First-principles data

Q: What does r2SCAN give for IrCo (P-6m2)?
A: The ρ × λ (worst axis) is 7.30 ×10⁻¹⁶ Ω m² and the transport spin polarization is 17 %.

Task: estimate the r2SCAN result for Pd₇Sc₄Ge₆ (Im-3m).
Answer: N(E_F) 0.54 per eV per atom

Task: estimate the r²SCAN+U shifted to the HSE06 gap result for AgNiF3 (R-3).
Answer: direct-transition absorption onset at α = 1 × 10⁴ cm⁻¹ 4.41 eV, calculated absorption threshold measured from the band-gap energy 0.90 eV, direct-transition absorption onset at α = 10 × 10⁴ cm⁻¹ 5.80 eV, α at 589 nm (direct transitions only) 0.00 per μm and ideal PCE at 0.5 μm absorber thickness (direct transitions only) 0.0 %

Task: estimate the r2SCAN result for Rh₄NiLa₂P₃ (P-4m2).
Answer: electron occupation of the 4d subshell per rhodium atom 8.3, normalized first moment of the occupied Rh 4d projected density of states about E_F -3.21 eV, electron occupation of the 3p subshell per phosphorus atom 3.5 and normalized first moment of the occupied P 3p projected density of states about E_F -4.56 eV